Calculated properties

[r2SCAN shifted to the HSE06 gap] Ca3GaN3 [P2_1/c, monoclinic]: direct-transition absorption onset at α = 1 × 10⁴ cm⁻¹ = 3.43 eV, calculated E_onset − E_g = 0.07 eV, direct-transition absorption onset at α = 10 × 10⁴ cm⁻¹ = 4.05 eV, α_dir(589 nm) = 0.00 per μm, theoretical maximum power conversion efficiency of a 0.5 μm thick solar cell from direct absorption = 1.5 %
[r²SCAN] La3CuSiS7 [P6_3, hexagonal]: bandgap pressure coefficient α_P = -9.8 meV/GPa, calculated hydrostatic deformation potential of the gap (dE_g/dlnV) = 0.65 eV, calculated derivative of the smallest direct gap with respect to ln V = 0.18 eV, bulk modulus (K) = 66.3 GPa